Q: What does vdW-DF3-opt2 give for C18H8N4O2 in C2/m, monoclinic?
A: The calculated bandgap energy is 1.33 eV.

Task: estimate the DFT-r2SCAN result for CoMnRhSi in F-43m, cubic.
Answer: density of electronic states g(E) within roughly 0.2 eV on either side of the Fermi level 0.239 states/eV per atom, average band velocity magnitude at EF 6.738 10⁵ m/s, spin polarization near the Fermi level 93.18 %, VRH shear modulus G 96.05 GPa, VRH-averaged elastic modulus E 251.9 GPa and C11 311.5 GPa

Q: What does GW (G0W0@HSE06) give for elemental sulfur in C2/m, monoclinic?
A: The calculated bandgap energy is 2.01 eV.
Experimentally, S (Fddd) has a band gap of 2.65 eV (298 K).

Task: estimate the MEAM (force field) result for CrNi3 in P63/mmc, hexagonal (remark: not the ground state).
Answer: cell volume per atom 11.1 A^3/atom

Task: estimate the DFT-PBEsol result for LiPbYb in P-6m2, hexagonal.
Answer: heat of formation -0.53 eV atom⁻¹

Q: What does DFT-r2SCAN give for Ca4Se3 in R-3m, rhombohedral (+1.5% (11-20) biaxial strain, out-of-plane dimension fixed)?
A: The density of electronic states g(E) within roughly 0.2 eV on either side of the Fermi level is 0.144 states/eV per atom, the E_strain is 3.628 meV atom⁻¹ and the avg. in-plane stress (+ = tension) is 1.381 GPa.

Q: What does DFT-r2SCAN give for akimotoite (magnesium metasilicate) in R-3, rhombohedral ((11-20) in-plane biaxial strain of -1.5%)?
A: The median of the energy distribution of optical transitions is 14.57 eV, the E_strain is 6.011 meV atom⁻¹ and the avg. in-plane stress (+ = tension) is -7.059 GPa.

Q: What does DFT-r2SCAN give for GaGe3Mn4 in R3, rhombohedral?
A: The cell volume per atom is 13.8 A^3/atom.